According to r2SCAN, an O atom (bonded to 2 In and 2 Zn at 1.92 to 2.20 Å) in amorphous InGaZnO_x (In/Ga/Zn molar ratio 5/1/3) (quenched, defect-free, sample ID 5) (remark: such values missed their lab check; a learned potential made the glass) has a C_Q(¹⁷O) of 2.14 MHz and a ηQ of 0.25.
According to r2SCAN, an O atom (bonded to 2 In and 2 Zn at 1.96 to 2.10 Å) in amorphous InGaZnO_x (In/Ga/Zn molar ratio 1/2/1) (quenched, defect-free, sample ID 6) (remark: such values missed their lab check; a learned potential made the glass) has a C_Q(¹⁷O) of -2.17 MHz and a ηQ of 0.65.
At the r2SCAN level, an O atom (bonded to 3 In and 1 Zn; 2.89 Å from the defect) at interstitial H (charge -1; as a hydroxyl; nearest metals In at 2.5 Å, In at 2.6 Å, In at 2.7 Å, In at 2.7 Å and In at 3.0 Å) in amorphous InGaZnO_x (In/Ga/Zn molar ratio 10/1/1) (remark: such values missed their lab check; a learned potential made the glass; it may ionize in a larger cell; metals trap two of the electrons, and in HSE06 such forms are almost never as stable as charge +1; includes a lasting rearrangement of the glass) shows a C_Q(¹⁷O) of 3.40 MHz and a ηQ of 0.46.
According to LAK on r²SCAN geometries, an O atom (bonded to 1 In and 3 Zn; 3.31 Å from the defect) at an O vacancy (charge +2; the missing O was bonded to 4 Zn; nearest metals Zn at 2.2 Å, Zn at 2.4 Å, Zn at 2.5 Å, Zn at 2.8 Å and Zn at 3.5 Å) in amorphous indium zinc oxide with an atomic In:Zn ratio of 1:3 (remark: such values missed their lab check; a learned potential made the glass; the sign means little, as η is near 1) has a C_Q(¹⁷O) of 2.37 MHz.
According to r2SCAN, an O atom (bonded to 1 In, 1 Ga and 2 Zn; 3.23 Å from the defect) at interstitial H (charge +1; as a hydroxyl; nearest metals Zn at 2.4 Å, Zn at 2.6 Å, Zn at 2.8 Å, Ga at 2.9 Å and In at 3.0 Å) in amorphous In-Ga-Zn oxide (In:Ga:Zn = 1:1:2) (remark: such values missed their lab check; a learned potential made the glass; includes a lasting rearrangement of the glass) has a C_Q(¹⁷O) of 4.10 MHz and a ηQ of 0.30.
According to LAK on r²SCAN geometries, an O atom (bonded to 2 In, 1 Ga and 1 Zn; 3.05 Å from the defect) at an O vacancy with one H 2.1 Å away (charge -1; as H on metal; the missing O was bonded to 2 Ga and 1 Zn; the metals nearest to the vacant site are Ga at 1.4 Å, Ga at 1.4 Å, Zn at 1.9 Å, Ga at 3.8 Å and In at 3.8 Å) in low-density a-InGaZnO4 model with ρ = 5.24 g·cm⁻³ (remark: such values missed their lab check; a learned potential made the glass; metals trap two of the electrons, and in HSE06 such forms are almost never as stable as charge +1) has a C_Q(¹⁷O) of -2.31 MHz.
At the LAK on r²SCAN geometries level, an O atom (bonded to 3 In; 3.51 Å from the defect) at an O vacancy holding one H (charge -1; as H on metal; the missing O was bonded to 3 In; nearest metals In at 1.9 Å, In at 2.0 Å, In at 3.4 Å, In at 3.5 Å and Zn at 3.5 Å) in amorphous indium zinc oxide with an atomic In:Zn ratio of 5:1 (remark: such values missed their lab check; a learned potential made the glass; it may ionize in a larger cell; metals trap two of the electrons, and in HSE06 such forms are almost never as stable as charge +1) shows a C_Q(¹⁷O) of 2.71 MHz.
According to HSE06 on r²SCAN geometries, an O atom (bonded to 1 In and 3 Zn; 3.61 Å from the defect) at interstitial H (charge +1; as a hydroxyl; nearest metals In at 2.6 Å, In at 2.7 Å, In at 2.7 Å, Zn at 2.8 Å and In at 2.9 Å) in amorphous indium zinc oxide with an atomic In:Zn ratio of 2:1 (remark: such values missed their lab check; a learned potential made the glass; includes a lasting rearrangement of the glass) has a C_Q(¹⁷O) of -3.00 MHz.